Calculated properties

r2SCAN gives a-Fe51Ni18Nb11B20 (at.%) (remark: a learned potential made the glass) a mass per unit volume of 7.72 g cm⁻³.

r2SCAN+rVV10 gives glassy ZrO2–PbO–BaO (58 mol% ZrO2, 37 mol% PbO, 5 mol% BaO) (remark: a learned potential made the glass) a mass per unit volume of 6.42 g cm⁻³.

r2SCAN predicts that glassy SiO2–BaO (72 mol% SiO2, 28 mol% BaO) (remark: a learned potential made the glass) has a total dielectric constant (electronic + ionic) of 7.713.

r2SCAN+rVV10 gives amorphous Si52Al48 oxynitride with 16% N (remark: a learned potential made the glass) a Cahill-Pohl minimum thermal conductivity at 300 K of 1.3 W m-1 K-1, a Cahill–Pohl κ_min in the high-temperature limit of 1.7 W m-1 K-1, a longitudinal sound speed cL of 7.32 km/s and a transverse acoustic velocity of 4.18 km/s.

r2SCAN+rVV10 gives glassy HfO2–SiO2 (92 mol% HfO2, 8 mol% SiO2) (remark: a learned potential made the glass) a Cahill-Pohl minimum thermal conductivity at 300 K of 0.92 W m-1 K-1, a Cahill–Pohl κ_min in the high-temperature limit of 1.0 W m-1 K-1, a longitudinal sound speed cL of 4.81 km/s and a transverse acoustic velocity of 2.50 km/s.

r2SCAN+rVV10 gives glassy HfO2–Ta2O5–GeO2 (50.3 mol% HfO2, 22.7 mol% Ta2O5, 27 mol% GeO2) (remark: a learned potential made the glass) a harmonic specific heat at 500 K of 0.365 J/g·K and a harmonic specific heat at 600 K of 0.379 J/g·K.

r2SCAN+rVV10 gives amorphous Sn39Ga37In24 oxide (remark: a learned potential made the glass) a Cahill-Pohl minimum thermal conductivity at 300 K of 0.99 W m-1 K-1, a Cahill–Pohl κ_min in the high-temperature limit of 1.1 W m-1 K-1, a longitudinal sound speed cL of 5.35 km/s and a transverse acoustic velocity of 2.75 km/s.

r2SCAN+rVV10 gives glassy HfO2–TiO2 (60 mol% HfO2, 40 mol% TiO2) (remark: a learned potential made the glass) a Cahill-Pohl minimum thermal conductivity at 300 K of 0.99 W m-1 K-1, a Cahill–Pohl κ_min in the high-temperature limit of 1.1 W m-1 K-1, a longitudinal sound speed cL of 5.18 km/s and a transverse acoustic velocity of 2.66 km/s.

r2SCAN+rVV10 predicts that glassy Se60Ge30Sb10 (remark: a learned potential made the glass) has a harmonic specific heat at 500 K of 0.301 J/g·K and a harmonic specific heat at 600 K of 0.303 J/g·K.

r2SCAN with HSE06's shift gives glassy Ga9Ge30Te31Se30 (at.%) (remark: a learned potential made the glass) an optical constant n at 1550 nm of 3.556.

r2SCAN predicts that a-W59Ni23P18 (at.%) (remark: a learned potential made the glass) has a density (d) of 14.967 g cm⁻³, an average atomic coordination of 12.017, an average bond length of 2.716 angstrom and a per-atom formation energy of 0.060 eV/atom.

r2SCAN+rVV10 gives glassy ZrO2–Al2O3 (86.4 mol% ZrO2, 13.6 mol% Al2O3) (remark: a learned potential made the glass; this method failed its lab check; its conductivities tend to be low) a harmonic (Allen-Feldman) thermal conductivity at 100 K of 0.469 W m-1 K-1, a harmonic (Allen-Feldman) thermal conductivity at 150 K of 0.683 W m-1 K-1, a harmonic (Allen-Feldman) thermal conductivity at 200 K of 0.841 W m-1 K-1, a harmonic (Allen-Feldman) thermal conductivity at 250 K of 0.953 W m-1 K-1, a harmonic (Allen-Feldman) thermal conductivity at 400 K of 1.13 W m-1 K-1 and a harmonic (Allen-Feldman) thermal conductivity at 500 K of 1.19 W m-1 K-1.

r2SCAN+rVV10 predicts that glassy HfO2–Al2O3 (93 mol% HfO2, 7 mol% Al2O3) (remark: a learned potential made the glass) has a density (d) of 8.880 g cm⁻³, an elastic modulus (E) of 152.738 GPa, an average cation coordination of 6.207, an average bond length of 2.080 angstrom and a per-atom formation energy of -3.665 eV/atom.

r2SCAN+rVV10 gives glassy Si0.69Ca0.31O0.64N0.7 (remark: a learned potential made the glass) a harmonic specific heat at 100 K of 0.241 J/g·K, a harmonic specific heat at 150 K of 0.391 J/g·K, a harmonic specific heat at 200 K of 0.517 J/g·K, a harmonic specific heat at 250 K of 0.621 J/g·K, a harmonic specific heat at 300 K of 0.706 J/g·K and a harmonic specific heat at 400 K of 0.831 J/g·K.

r2SCAN+rVV10 predicts that glassy Ge11As30Te59 (at.%) (remark: a learned potential made the glass; this method failed its lab check; its conductivities tend to be low) has a harmonic (Allen-Feldman) thermal conductivity at 600 K of 0.124 W m-1 K-1.

r2SCAN+rVV10 predicts that glassy Al0.7Si0.3O0.97N0.46 (remark: a learned potential made the glass) has a mass per unit volume of 3.08 g cm⁻³.

HSE06 gives carbon at the oxygen position in glassy O66.67Zr16.67Si16.67 (remark: this method missed its lab check; a learned potential made the glass) a 1σ site-to-site variation in the vertical trap level above EV, charge state change -2 to -1 of 0.75 eV.

r2SCAN+rVV10 predicts that glassy ZrO2–Ta2O5–La2O3 (91.9 mol% ZrO2, 4.9 mol% Ta2O5, 3.2 mol% La2O3) (remark: a learned potential made the glass) has an average Z*(La) of 4.42 e, an average Z*(O) of -2.59 e, an average Z*(Ta) of 5.91 e and an average Z*(Zr) of 5.18 e.

r2SCAN+rVV10 predicts that glassy ZnO-SnO2 (molar ratio 79:21) (remark: a learned potential made the glass) has a mass per unit volume of 5.86 g cm⁻³.

r2SCAN predicts that a-Ca64Ti26La10 (at.%) (remark: a learned potential made the glass; the alloy has partly unmixed; this method failed its lab check) has a total thermal conductivity κ_tot at 600 K of 10.1 W m-1 K-1.

r2SCAN+rVV10 predicts that glassy HfO2–SiO2 (62 mol% HfO2, 38 mol% SiO2) (remark: a learned potential made the glass) has a mass per unit volume of 6.75 g cm⁻³.

r2SCAN+rVV10 predicts that amorphous Si oxynitride with 55% N (remark: a learned potential made the glass; this method failed its lab check; its conductivities tend to be low) has a harmonic (Allen-Feldman) thermal conductivity at 100 K of 0.467 W m-1 K-1, a harmonic (Allen-Feldman) thermal conductivity at 150 K of 0.733 W m-1 K-1, a harmonic (Allen-Feldman) thermal conductivity at 200 K of 0.935 W m-1 K-1, a harmonic (Allen-Feldman) thermal conductivity at 250 K of 1.09 W m-1 K-1, a harmonic (Allen-Feldman) thermal conductivity at 400 K of 1.36 W m-1 K-1 and a harmonic (Allen-Feldman) thermal conductivity at 500 K of 1.46 W m-1 K-1.

HSE06 predicts that Yb on Al's site in amorphous Al2O3 (remark: this method missed its lab check; a learned potential made the glass) has a 1σ site-to-site variation in the vertical trap level above EV, charge state change +1 to 0 of 0.61 eV and a 1σ site-to-site variation in the vertical trap level above EV, charge state change -1 to 0 of 0.39 eV.

r2SCAN+rVV10 gives glassy B2O3–ZnO–SiO2 (26.6 mol% B2O3, 50.6 mol% ZnO, 22.8 mol% SiO2) (remark: a learned potential made the glass) a mass per unit volume of 3.48 g cm⁻³.

r2SCAN+rVV10 predicts that glassy H46Si54 (ρ = 1.951 g/cm³) (remark: a learned potential made the glass) has a pressure of 4.9 GPa.

r2SCAN+rVV10 predicts that amorphous Ge32Se39Te29 (remark: a learned potential made the glass; this method failed its lab check; its conductivities tend to be low) has a κAF(300 K) of 0.136 W m-1 K-1 and a thermal diffusivity (300 K) of 0.111 mm²/s.

r2SCAN+rVV10 gives glassy HfO2–Sc2O3 (78 mol% HfO2, 22 mol% Sc2O3) (remark: a learned potential made the glass) a harmonic specific heat at 100 K of 0.134 J/g·K, a harmonic specific heat at 150 K of 0.205 J/g·K, a harmonic specific heat at 200 K of 0.262 J/g·K, a harmonic specific heat at 250 K of 0.303 J/g·K, a harmonic specific heat at 300 K of 0.334 J/g·K and a harmonic specific heat at 400 K of 0.372 J/g·K.

r2SCAN+rVV10 predicts that glassy Ge35As17Te48 (at.%) (remark: a learned potential made the glass) has a harmonic specific heat at 100 K of 0.190 J/g·K, a harmonic specific heat at 150 K of 0.219 J/g·K, a harmonic specific heat at 200 K of 0.232 J/g·K, a harmonic specific heat at 250 K of 0.238 J/g·K, a harmonic specific heat at 300 K of 0.242 J/g·K and a harmonic specific heat at 400 K of 0.246 J/g·K.

HSE06 predicts that rhenium at the titanium position in glassy O66.67Ti33.33 (site-averaged) (remark: this method missed its lab check; a learned potential made the glass; only 1 of 6 sites gave a value) has a vertical (Franck–Condon) 0 → -1 transition level above the VBM of 4.17 eV and a vertical trap depth below the conduction band edge for q = 0 → -1 of 0.02 eV.

r2SCAN with HSE06's shift gives glassy Ge28Si39S33 (at.%) (remark: a learned potential made the glass; this method failed a lab check: Tauc gap, between like materials) a theoretical Tauc gap of 1.237 eV.

r2SCAN+rVV10 predicts that glassy SiO2–K2O (82.4 mol% SiO2, 17.6 mol% K2O) (remark: a learned potential made the glass; the cells have voids; this method failed its lab check; its conductivities tend to be low) has a harmonic (Allen-Feldman) thermal conductivity at 600 K of 0.748 W m-1 K-1.

r2SCAN+rVV10 predicts that glassy SnO2–In2O3–SiO2 (48.8 mol% SnO2, 22 mol% In2O3, 29.3 mol% SiO2) (remark: a learned potential made the glass; this method failed its lab check; its conductivities tend to be low) has a harmonic (Allen-Feldman) thermal conductivity at 600 K of 0.766 W m-1 K-1.